Calculated properties

With HSE06, we obtain for a (101)-oriented surface of Ni5Ga4Al intermetallic (P4/mmm, tetragonal) (thickness t = 8.5 Å) a density of states within about 0.2 eV of the Fermi level of 0.355 states/eV per atom.
With HSE06, we obtain for a (100)-oriented surface of PtAu3In2 intermetallic (C2/m, monoclinic) (thickness t = 19.0 Å) a density of states within about 0.2 eV of the Fermi level of 0.258 states/eV per atom.